{"formula": "In4Se3S", "sg": "P3m1", "case": "neutral S-on-Se antisite (site 1 of 3), 32-atom cell, from the pure elements", "xc": "PBE+D4", "remark": "doubtful: it includes the strain energy of another functional's geometry", "ΔEf [eV]": -0.3}
{"formula": "SnGe₂SiO₈", "sg": "Cmm2", "case": "neutral Sn-on-Ge antisite defect (site 1 of 2), relative to the pure elements, supercell of 24 atoms", "xc": "GGA-PBEsol", "remark": "doubtful: it includes the strain energy of another functional's geometry", "ΔEf [eV]": 0.3}
{"formula": "ZrTa₅C₆", "sg": "P3̄m1", "case": "neutral missing Ta atom (site 1 of 3), relative to the pure elements, supercell of 48 atoms", "xc": "SevenNet-l3i5 (machine-learned potential)", "ΔEf [eV]": 5.0}
{"formula": "Pt3TeSe5", "sg": "P3m1", "case": "neutral Se vacancy (site 5 of 5), 36-atom cell, from the pure elements", "xc": "r²SCAN", "remark": "doubtful: it includes the strain energy of another functional's geometry", "ΔEf [eV]": 1.8}